Simulation summary

Task: estimate the r²SCAN result for Ni on Al's site in wurtzite AlN in P63mc (neutral, 3 unpaired electrons).
Answer: Ni off-centering distance d_off 0.00 Å

Q: What does r2SCAN on r2SCAN+rVV10 geometries give for a Cl atom (bonded to Mo, and to Ti of the surface; accepting an H bond from O; one of 2 alike) of intact adsorbed MoCl5 on O-terminated TiN(111) (1 ML of O on the sites of the next N layer, with H on one third of the O atoms) (adsorbed at a surface density of 1.08 × 10¹⁴ per cm²) (remark: an idealized termination; may be in another magnetic state; a bond of the surface opens)?
A: The net Bader charge of the chlorine atom in the ground state is -0.61 e, the q_Bader(Cl) with the core hole (hole charge included) is 0.00 e, the ΔN_Bader of the adsorbate (core-hole state minus ground state, overestimates charge transfer) is 0.70 and the range of initial-state Cl 2p3/2 core-level shifts among like atoms (max − min) is 0.06 eV.

Task: estimate the PBE0-D3(BJ)/SMD//B3LYP-D4 with no outer waters result for the solution-phase equilibrium C2O4²⁻ + [Pd(H2O)4]²⁺ ⇌ [Pd(C2O4)(H2O)2]⁰ + 2 H2O (solvent: water) (ligand, in any protonation state: oxalate) (remark: the same calculation in ωB97M-V/SMD missed its lab check; the method's mean absolute error on like measurements is 8.8 log units).
Answer: log K for binding at 25 °C 25.6

Task: estimate the PBEsol ΔSCF on r2SCAN+rVV10 geometries result for an O atom (bonded to C, and to Cu of the surface) of intact adsorbed MeCHO on uncovered (111) face of copper (adsorbed at a surface density of 1.14 × 10¹⁴ per cm²) (remark: not checked against measurements).
Answer: core-level O 1s binding-energy shift (relative to O bonded to C in gaseous MeCHO, after adding the adsorbate-free surface's work function) -1.85 eV

Task: estimate the HSE result for As on In's site near the interface of Al2O3 on In-terminated InAs(001) (6.8 Å into the InAs from interface 1, the upper cation-terminated (001) face of InAs against Al2O3, at a site bonded to 4 As) (remark: one site in one model; this method missed its lab check).
Answer: effective electron correlation energy, U_eff, of the defect in charge state +1 0.07 eV

Q: What does HSE06//r2SCAN+rVV10 give for the removal of one surface atom as InBr3(g) on initially bare a-InGaZnO4 after replacement of 6.0 O/nm² with Br (2 Br per O replaced) (surface unit cell of 1.16 nm²) (remark: not checked against measurements; a rebuilt layer, which a real surface needn't reach; an upper bound; one patch of a glass that a learned potential made)?
A: The ΔE_rem (minimum over sites found, any ligands supplied by the surface) is 2.39 eV.

Q: What does r2SCAN + Boltzmann transport give for ZrNi2Al5 in I4/mmm (remark: this method missed its lab check)?
A: The a-axis phonon-limited resistivity at 673 K is 26.8 μΩ·cm, the phonon-limited electrical resistivity along c at 673 K is 61.0 μΩ·cm and the direction-averaged phonon-limited resistivity at 673 K is 33.0 μΩ·cm.

Task: estimate the r2SCAN + Kubo-Greenwood on PBEsol geometries result for a random distribution of nickel vacancies in NiSi2 in Fm-3m, #225 (12.1 defects per 100 lattice sites, i.e. 36% of the Ni sublattice, static lattice, directionally averaged) (remark: not checked against measurements).
Answer: residual electrical resistivity 78.9 μΩ·cm and ρ_res/c (c = defect concentration) 6.5 μΩ cm per % of sites